BaCoZnAl [R3m] by GAM -> electronic density of states near the Fermi level (within about 0.2 eV) 0.760 states/eV per atom, ⟨vF⟩ 3.399 10⁵ m/s
CoAlF6 [R-3], with the lattice vectors of IrAlF6 by r²SCAN -> electronic density of states near the Fermi level (within about 0.2 eV) 0.644 states/eV per atom, spin polarization near the Fermi level -100 %, largest single-site spin moment (m_max) 3.259 μB
Ni2In [P-3m1] by HSE -> electronic density of states near the Fermi level (within about 0.2 eV) 0.395 states/eV per atom
TiRhPdGa [F-43m] by LDA -> electronic density of states near the Fermi level (within about 0.2 eV) 0.869 states/eV per atom, ⟨vF⟩ 2.662 10⁵ m/s
rock-salt ZnS [Fm-3m], under biaxial strain of -2.4% in the (001) plane by GGA-PBEsol -> electronic density of states near the Fermi level (within about 0.2 eV) 0.176 states/eV per atom, ⟨vF⟩ 4.030 10⁵ m/s, energy difference ΔE with respect to the unstrained lattice 10.74 meV/atom, average of the two in-plane principal stresses (tension taken as positive) -4.623 GPa
SnCdTeSe [P4/mmm] by r²SCAN -> electronic density of states near the Fermi level (within about 0.2 eV) 0.156 states/eV per atom, ⟨vF⟩ 7.943 10⁵ m/s
YHfSb [P4/nmm] by HSE -> electronic density of states near the Fermi level (within about 0.2 eV) 0.581 states/eV per atom
HfTi5C2 [Pm] by GGA-PBEsol -> electronic density of states near the Fermi level (within about 0.2 eV) 0.897 states/eV per atom
Sr2RhCdN [P4/mmm], -1% uniaxial deformation along [001] by MN15-L -> electronic density of states near the Fermi level (within about 0.2 eV) 0.408 states/eV per atom
Ag7Ge [Fm-3m] by GGA-PBEsol -> electronic density of states near the Fermi level (within about 0.2 eV) 0.272 states/eV per atom
NpF3 [P63/mmc] by HSE (remark: doubtful) -> electronic density of states near the Fermi level (within about 0.2 eV) 1.008 states/eV per atom, spin polarization near the Fermi level 100 %
PtCoAl [P63/mmc] by HSE -> electronic density of states near the Fermi level (within about 0.2 eV) 0.321 states/eV per atom, spin polarization near the Fermi level -22.85 %, largest single-site spin moment (m_max) 1.792 μB
Nb4Ru5Al [P4/mmm], with the lattice vectors of Mo4Ru5Al by r²SCAN -> electronic density of states near the Fermi level (within about 0.2 eV) 1.023 states/eV per atom
HfZr4CN4 [R3m], +1% uniaxial deformation along [1-100] by rMS-RPBEl -> electronic density of states near the Fermi level (within about 0.2 eV) 0.305 states/eV per atom
Ca5Au4Mg [P4/mmm], -1.2% uniaxial strain along [001] by HSE -> electronic density of states near the Fermi level (within about 0.2 eV) 0.463 states/eV per atom
CaRhSe3 [Cmcm], under biaxial strain of +2% in the (001) plane by r2SCAN-L -> electronic density of states near the Fermi level (within about 0.2 eV) 0.648 states/eV per atom